Calculated properties

Within r2SCAN+rVV10, a wurtzite Ga0.67Sc0.33N(0001) film sandwiched between Al-terminated RuAl(001) electrodes under short-circuit conditions (t = 8 cation planes, ordered alloy with the scarcer cation in zigzag chains, RuAl (CsCl structure) with in-plane lattice set to the film's, abrupt interfaces, single ferroelectric domain, plane index counted from the interface P is directed away from) (remark: not checked against measurements) is found to have a LDOS at E_F (cation plane 1) of 0.020 per eV per cation, a LDOS at E_F (cation plane 2) of 0.0022 per eV per cation, a LDOS at E_F (cation plane 3) of 0.00029 per eV per cation, a LDOS at E_F (cation plane 4) of 0.00011 per eV per cation, a LDOS at E_F (cation plane 5) of 0.00052 per eV per cation and a LDOS at E_F (cation plane 6) of 0.0026 per eV per cation.
Within r2SCAN+rVV10, an orthorhombic (Pca2_1) Hf0.5Zr0.5O2(001) ferroelectric capacitor with Ta-terminated TaN(111) electrodes at zero bias (8 cation planes thick, ordered alloy, rock-salt TaN strained to fit the film, abrupt single-domain model, polarization counted from cubic fluorite, with 1/2 N added for each outermost cation at its top interface, polarized toward the top interface, planes counted from the interface that the polarization points away from) (remark: not checked against measurements; an electrode reconstructed; the film became distorted at an interface) is found to have a LDOS at E_F (cation plane 1) of 0.28 per eV per cation, a LDOS at E_F (cation plane 2) of 0.015 per eV per cation, a LDOS at E_F (cation plane 3) of 0.0016 per eV per cation, a LDOS at E_F (cation plane 4) of 0.00020 per eV per cation, a LDOS at E_F (cation plane 5) of 0.00066 per eV per cation and a LDOS at E_F (cation plane 6) of 0.017 per eV per cation.
Within r2SCAN+rVV10, a shorted capacitor of polar (Pca21) Hf0.5Zr0.5O2 (111) between Pt(111) electrodes (6 cation planes thick, ordered alloy, fcc Pt strained to fit the film, abrupt single-domain model, polarization counted from cubic fluorite, with Ta in place of all the outermost cations and 1/2 O added for each outermost cation at its top interface, polarized toward the top interface, planes counted from the interface that the polarization points away from) (remark: not checked against measurements; an electrode reconstructed) is found to have a LDOS at E_F (cation plane 1) of 0.033 per eV per cation, a LDOS at E_F (cation plane 2) of 0.0022 per eV per cation, a LDOS at E_F (cation plane 3) of 0.00011 per eV per cation, a LDOS at E_F (cation plane 4) of 6.3e-05 per eV per cation, a LDOS at E_F (cation plane 5) of 0.0015 per eV per cation and a LDOS at E_F (cation plane 6) of 0.051 per eV per cation.
Within r2SCAN+rVV10, a shorted capacitor of wurtzite AlN (0001) between Ru(0001) electrodes (8 cation planes thick, hcp Ru strained to fit the film, abrupt single-domain model, with 1/3 N added for each outermost cation at its top interface, polarized away from the top interface, planes counted from the interface that the polarization points away from) (remark: not checked against measurements) is found to have a LDOS at E_F (cation plane 1) of 0.0081 per eV per cation, a LDOS at E_F (cation plane 2) of 0.00058 per eV per cation, a LDOS at E_F (cation plane 3) of 6.3e-05 per eV per cation, a LDOS at E_F (cation plane 4) of 1.2e-05 per eV per cation, a LDOS at E_F (cation plane 5) of 3.6e-05 per eV per cation and a LDOS at E_F (cation plane 6) of 0.00033 per eV per cation.